rhenium [P6_3/mmc, No. 194], diffusion of interstitial C, (001) in-plane diffusion, highest-lying saddle configuration, carbon neighboured by 4 Re
functional: r²SCAN
ħω of C (softer of two modes perpendicular to the path, fixed host): 37 meV
energy ħω of the higher of the two C modes transverse to the diffusion path (frozen lattice): 135 meV